reaction Hf(cyclo[CCHCHCHCH])(Cp)* → Hf(Cp)* + cyclo[CCHCHCHCH]* on Hf/N-terminated HfN(100) by harmonic transition-state theory on RPBE//rev-vdW-DF2 (remark: DFT didn't follow the whole path) → log10 k_f(200 °C) in s⁻¹ -3.3, log10 k_f(300 °C) in s⁻¹ -0.5, log10 k_f(400 °C) in s⁻¹ 1.4, base-10 logarithm of the per-site reverse rate constant in s⁻¹ at 300 °C and unit coverages 6.4
near-interfacial V_O in an amorphous ZrO₂/Al₂O₃ bilayer, both layers amorphous, depth 0.6 Å from interface 1 into amorphous ZrO₂, site bonded to 3 Zr, E_F at VBM(a-ZrO₂), relative to gas-phase O₂ molecules by r²SCAN (remark: one site in one model; not checked against measurements) → ΔH_f (q = 0) 5.92 eV
monoclinic gallium oxide, Ge-for-Ga substitution next to a N-for-O substitution, ground-state structure at each charge state q by HSE (remark: the pair may not be bound; not checked against measurements) → ΔE_form at ε_vol = -1.5% (hydrostatic), q = +2, E_F at VBM 29 meV, ΔE_form at ε_vol = +1.5% (hydrostatic), q = +2, E_F at VBM -28 meV, formation enthalpy change of the defect in charge state +2 with -2% equibiaxial strain in the (001) plane, Fermi energy at the valence-band edge 317 meV, formation enthalpy change of the defect in charge state +2 with +2% equibiaxial strain in the (001) plane, Fermi energy at the valence-band edge -103 meV, formation energy relative to the unstrained crystal at -1% strain under [100] uniaxial stress, charge +2, Fermi energy at the valence band edge 87 meV, formation energy relative to the unstrained crystal at +1% strain under [100] uniaxial stress, charge +2, Fermi energy at the valence band edge -81 meV
gas-phase EI fragmentation pathway WF₅(NiPr₂) + e⁻ → WF₄(NiPr₂) + F⁺ + 2e⁻ by ωB97M-V//ωB97X-D3(BJ) (remark: not checked against measurements) → thermodynamic threshold energy at 0 K 21.75 eV
ZnEt2 adsorbed on GaN(10-10), with one OH on each top Ga and one H on each top N, molecularly adsorbed at 1.01 per nm² by HSE06-D3//r²SCAN+rVV10 (remark: not checked against measurements) → adsorption energy, defined as E(adsorbate/surface) − E(surface) − E(free adsorbate) -0.99 eV
ZrO₂ (Pca2₁) doped with Sn at 6.25% of the cation sublattice, polar-phase (111) in-plane lattice, ε_∥ = 0%, this phase in its lowest-energy epitaxial orientation, single quasirandom Zr₃₀Sn₂O₆₄ supercell by r²SCAN+rVV10 → CN_eff(Sn) 6.4, mean interatomic distance from Sn to its bonded neighbors 2.113 Å, CN_eff(Zr) 6.7, mean interatomic distance from Zr to its bonded neighbors 2.145 Å, CN_eff(O) 3.4, mean interatomic distance from O to its bonded neighbors 2.142 Å
SiF₃CH₃ on Si/Ti-terminated Ti₅Si₃(0001) by rev-vdW-DF2 (remark: this method missed its lab check; the program warned about an electronic state) → energy of adsorption (negative = exothermic) -1.39 eV, reaction energy of formation from gaseous CH₄, SiH₄, HF and H₂ -5.25 eV
nickel disilicide in Fm3̄m, cubic, vacancy-mediated migration of Li, occupying the Si lattice site, associated with a missing Si atom by PBEsol on r²SCAN geometries (remark: not checked against measurements; an upper bound; activation energies built on it missed their lab check) → E_m (3D) 1.32 eV, highest transition-state energy among the impurity hops, referenced to the ground-state impurity–vacancy complex 0.74 eV
gas-phase dissociation Te(NHMe)(NEtMe)⁻ → Te(NHMe) + NEtMe⁻ by ωB97M-V//ωB97X-D3(BJ) (remark: not checked against measurements) → energy change on dissociation at 0 K 1.49 eV
bare monoclinic HfO2(-111), O atom (in C3H9OSi; bonded to Si, and to Hf of the surface) of reacted SiMe3(OH) (split into C3H9OSi (on Hf) and H (on O)), coverage 0.76 per nm² by r²SCAN+rVV10 (remark: other products may be lower) → length of the O–Si bond 1.63 Å, length of the O-Hf bond to the substrate 1.99 Å, perpendicular height above the outermost heavy atom of the adsorbate-free substrate 0.6 Å
amorphous In-Ga-Zn oxide (In:Ga:Zn = 1:4:1), O atom (bonded to 1 In, 1 Ga and 2 Zn; 2.84 Å from the defect) at an O vacancy holding two H (charge 0; as two H on metals; the missing O was bonded to 1 In, 1 Ga and 1 Zn; nearest metals Zn at 2.1 Å, Ga at 2.2 Å, In at 2.6 Å, Ga at 2.8 Å and Zn at 3.1 Å) by r²SCAN (remark: such values missed their lab check; a learned potential made the glass) → nuclear quadrupole coupling constant C_Q of ¹⁷O 1.89 MHz, quadrupolar asymmetry parameter η_Q 0.81
amorphous In-Ga-O with In:Ga = 2:1, O atom (neighbours Ga at 1.83 Å (which has 4 O), In at 2.10 Å (6 O), In at 2.40 Å (5 O); 2.37 Å from the defect) at interstitial H (charge -1; as H on metal; nearest metals In at 1.9 Å, In at 2.0 Å, In at 2.3 Å, Ga at 3.2 Å and In at 3.3 Å) by LAK ΔSCF on r²SCAN geometries (remark: not checked against measurements; a learned potential made the glass; usually not the lowest form at this charge; without the cell's charged background, about 0.2 eV higher per unit of positive charge) → O 1s chemical shift in binding energy, referenced to the average of all O sites in the defect-free film -0.73 eV
interstitial Na in amorphous HfO₂, +1 charge state, average over supercells by HSE06 on r²SCAN geometries (remark: not checked against measurements; a learned potential made the glass; a lower path may be missing) → barrier for 10 Å migration out of its deepest site 2.74 eV
*RuOF₄ → *RuF₄ + *O on Ru(0001) predosed with hydrogen to 11.8 atoms nm⁻², cell cross-section 1.02 nm^2 by harmonic transition-state theory on optB88-vdW//rev-vdW-DF2 (remark: the same calculation in rev-vdW-DF2 missed its lab check on clean surfaces' barriers; may be too fast, as any rise to the separated fragments isn't counted) → log10 k_f(200 °C) in s⁻¹ 9.8, log10 k_f(300 °C) in s⁻¹ 10.4, log10 k_f(400 °C) in s⁻¹ 10.9, log₁₀ of the reaction probability per gas-surface collision at 300 °C, without blocking by the layer 0.0
non-crystalline In–Ga–Zn oxide with [In]:[Ga]:[Zn] = 4:2:3, Zn atom (neighbours O at 1.92, 2.00 and 2.06 Å; H at 1.64 Å; nearest metal Zn at 2.98 Å; 1.64 Å from the defect) at an O vacancy holding one H (charge -1; as H on metal; the missing O was bonded to 2 In and 2 Zn; nearest metals In at 1.7 Å, In at 2.1 Å, Zn at 2.3 Å, Zn at 2.3 Å and In at 3.2 Å) by LAK on r²SCAN geometries (remark: such values missed their lab check; a learned potential made the glass; metals trap two of the electrons, and in HSE06 such forms are almost never as stable as charge +1) → ⁶⁷Zn NMR quadrupolar coupling parameter C_Q 14.4 MHz, quadrupolar asymmetry parameter η_Q 0.02
adsorbate-free Ir (111) facet, surface Ir atom (bonded to 9 Ir, and to O of the adsorbate; 0.1 Å above the adsorbate-free surface's top heavy atom; one of 2 alike) beside the adsorbed product of the step OMe* → H2C=O* + H* (earlier: OMe is adsorbed alone), coverage = 0.98/nm2 by r²SCAN on r²SCAN+rVV10 geometries (remark: the product may have lower forms) → initial-state Bader charge of Ir (no core hole) 0.15 e, q_Bader(Ir) with the core hole (hole charge included) -0.02 e